Computed values

Crystal  Space group  System  Theory  Remark  Result
ScAu4  #12  Vac_Au (q = 0), 30 atoms per supercell  DFT (LDA)  doubtful: the average over energy may be far from the value at the Fermi level itself, and can even change the other way  DOS near EF (about ±0.4 eV) 0.328 states/eV per atom
V2SnO6  #162  -  WC  -  DOS near EF (about ±0.4 eV) 0.459 states/eV per atom; spin polarization near EF 78.90 %; highest spin moment of any atom 0.718 μB